Task: estimate the r²SCAN result for CrNi2Pd6 [Fmmm].
Answer: zz component of the Cr electric-field-gradient tensor in its principal axis system 1.73 ×10²¹ V/m², Cr-site field-gradient asymmetry parameter 0.14, magnitude of e²qQ/h at the Cr site 6.28 MHz, highest pure quadrupole resonance frequency of chromium 3.15 MHz, zz component of the Ni electric-field-gradient tensor in its principal axis system 7.08 ×10²¹ V/m² and Ni-site field-gradient asymmetry parameter 0.05

Q: What does r²SCAN give for V6WRh [Cmmm]?
A: The average Bader charge of V is 0.48 e, the average Bader charge of W is -1.13 e and the average Bader charge of Rh is -1.73 e.